Computed values

We ran DFT (r2SCAN) on HfV5 (P-3m1) (fixed NbV5 cell) and found that its ρλ along the c-axis is 6.867 10⁻¹⁶ Ω m².